amorphous SiO₂ slab terminated with OH at an areal density of 4.1 nm⁻², etch step (*O)2SiF2 + CF2(g) → (*O)SiF2-CF2-*O (CF2 inserting into the Si-O back bond; once the site has reacted with 1 HF), initial-state bond distances from one Si at the site: 1.57 and 1.58 Å to F, 1.59 and 1.61 Å to O, with the 1.61 Å bond breaking, surface cell of 1.45 nm² by transition-state theory on HSE06-D3(BJ)//r²SCAN+rVV10 (remark: r2SCAN+rVV10 missed its lab check on barriers; one patch of a glass that a learned potential made; one site of one small amorphous model; the surface is metastable, as it has a lower form) → log10 of the rate of crossing the barrier in s⁻¹ (from the gas at 1 Torr, per free site, 25 °C) -5.4, log10 of the rate of crossing the barrier in s⁻¹ (from the gas at 1 Torr, per free site, 250 °C) -2.7, log10 of the rate of crossing the barrier in s⁻¹ (from the gas at 1 Torr, per free site, 600 °C) -1.1, log10 of the rate constant of crossing the barrier in s⁻¹ (from the adsorbed state, 25 °C) 0.4, log10 of the rate constant of crossing the barrier in s⁻¹ (from the adsorbed state, 250 °C) 5.0, log10 of the rate constant of crossing the barrier in s⁻¹ (from the adsorbed state, 600 °C) 7.5
C-doped polar orthorhombic ZrO₂ (Pca2₁) with C on 3.12% of cation sites, σ = 0, one Zr₃₁CO₆₄ SQS supercell, coherent polarization reversal with polar/spacer layer exchange by HSE06 on r²SCAN+rVV10 geometries → calculated band gap (at the transition state) 5.49 eV
the gas-phase dissociative electron attachment e⁻ + SbO2Cl → SbO2 + Cl⁻ by CCSD(T)//ωB97X-D3(BJ) (remark: not checked against measurements) → thermochemical threshold energy at 0 K -0.84 eV
undoped tetragonal Hf₀.₅Zr₀.₅O₂ (P42/nmc) with charge-uncompensated vacancies on 6.25% of O sites, relaxed lattice parameters and positions (zero stress), one Hf₁₆Zr₁₆O₆₀ SQS, no configurational averaging by r²SCAN (remark: the same calculation in r2SCAN+rVV10 missed its lab check) → mean static permittivity (at fixed strain) 72.6, lowest principal static permittivity (at fixed strain) 19.3, middle principal static permittivity (at fixed strain) 78.0, highest principal static permittivity (at fixed strain) 120.6
Ir(acac)(CO)₂ + BH₃ → IrH(CO)₂ + BH₂OC(CH₃)(CHC(CH₃)(O)) (ligand exchange, gas phase), acac: acetylacetonate by ωB97M-V//ωB97X-D3(BJ) (remark: not checked against measurements) → transition-state enthalpy at 298 K (relative to the separated reactants, singlet path, step 1 of 2) -23.5 kJ/mol
an O vacancy near the interface of amorphous HfO2 on monolayer WSe2, 2.0 Å into the amorphous HfO2 from interface 1, total charge +2, reaction: H in the O vacancy + H on a nearby anion → the vacancy + H2 by HSE06+D3(BJ) + transition-state theory with a kT/h prefactor (remark: one path at one site in one model; an end point may not be fully relaxed; not checked against measurements) → log10 of the zero-point-corrected reverse rate per second (at 125 °C) 10.3, log10 of the zero-point-corrected reverse rate per second (at 400 °C) 11.6
gaseous ScBr3 by ωB97X-D3(BJ) → dipole moment 0.01 D
monoclinic HfO₂ (P2₁/c, #14), selenium incorporated on the oxygen sublattice, O site with Hf coordination number 3 and average bond distance 2.08 Å, supercell moment 0 μB for charge +2, 1 μB for charge +1 by DD-r²SCAN (remark: it has rearranged away from the named sites; one charge is never the lowest (negative U)) → mass-weighted displacement ΔQ between the charge states (+2/+1) 4.96 amu^½ Å, largest displacement of an atom between the charge states (+2/+1) 0.37 Å